First-principles data

compound, space group, system, functional, remark, result
ordered In₀.₂₅Al₀.₂₅Ga₀.₅P, "Amm2, #38", on the lattice of InAlGa2As4, hybrid DFT (HSE06), -, calculated electronic band gap 1.54 eV
CsRb₃AuICl₂, "Pm, #6", -, DFT (r2SCAN), doubtful, orientationally averaged effective hole mass (harmonic average) 2.116 m0
Mg3Sc4Cu, P4/mmm, -, hybrid DFT (HSE06), -, D(E) averaged from about 0.2 eV below to about 0.2 eV above EF 0.648 states/eV per atom
ZrPt₃S₈, "P-3m1, #164", -, r2SCAN+rVV10, without LO-TO splitting, highest-frequency Γ mode without LO–TO splitting 364 1/cm